DFT results

r²SCAN run on TiAu2Ga [P63/mmc], keeping the TiPt2Ga lattice finished: DOS near E_F (about ±0.2 eV) = 0.688 states/eV per atom
rev-vdW-DF2 run on ZrPtGa [P63/mmc], +1.5% uniaxial strain along [11-20] finished: DOS near E_F (about ±0.2 eV) = 0.517 states/eV per atom, longitudinal stress in uniaxial tension (+) or compression (−) = 3.022 GPa
r2SCAN-L run on TiPt5P [P4/mmm] finished: DOS near E_F (about ±0.2 eV) = 0.625 states/eV per atom
r²SCAN run on Sc2HfCu2 [P-3m1], keeping the Sc2HfIr2 lattice finished: DOS near E_F (about ±0.2 eV) = 0.959 states/eV per atom, direction-averaged Drude plasma frequency = 2.547 eV, ab-plane unscreened plasma frequency = 2.627 eV, free-carrier plasma energy in the c direction = 2.380 eV, product of resistivity and electron mean free path, averaged over directions = 24.91 10⁻¹⁶ Ω m², ρλ figure of merit for c-axis transport = 26.73 10⁻¹⁶ Ω m²
r²SCAN run on TiN (titanium mononitride) finished: DOS near E_F (about ±0.2 eV) = 0.407 states/eV per atom, Fermi velocity averaged over the Fermi surface = 7.308 10⁵ m/s, Voigt–Reuss–Hill shear modulus = 197.8 GPa, Young's modulus (Voigt–Reuss–Hill average) = 485.0 GPa, second-order elastic constant C11 = 611.0 GPa, second-order elastic constant C12 = 136.6 GPa [lab value: shear modulus 210 GPa (polycrystal, 298 K), Young's modulus 350 GPa, C11 625 GPa (cubic), C12 165 GPa (cubic)]
r2SCAN+SOC run on Au4Ag3 [I4/mmm] finished: DOS near E_F (about ±0.2 eV) = 0.290 states/eV per atom
HSEsol run on Zr4TiAg [P4/mmm] finished: DOS near E_F (about ±0.2 eV) = 0.883 states/eV per atom
HSE12+SOC run on WNi2Ag [P4/mmm] finished: DOS near E_F (about ±0.2 eV) = 0.335 states/eV per atom, Fermi velocity averaged over the Fermi surface = 6.749 10⁵ m/s
r²SCAN run on NbRh2 [Cmcm] finished: DOS near E_F (about ±0.2 eV) = 0.837 states/eV per atom
DFT-LDA run on AgInS2 (AIS) [Pmn21] finished: DOS near E_F (about ±0.2 eV) = 0.068 states/eV per atom
r²SCAN run on MgZrCu4 [F-43m] finished: DOS near E_F (about ±0.2 eV) = 0.405 states/eV per atom
r²SCAN run on Ti2Ni [I4/mmm], under biaxial strain of -1.2% in the (001) plane finished: DOS near E_F (about ±0.2 eV) = 0.732 states/eV per atom, Fermi velocity averaged over the Fermi surface = 3.609 10⁵ m/s, ΔE vs. the undeformed cell = 2.435 meV/atom, average in-plane normal stress (+ tensile, − compressive) = -2.119 GPa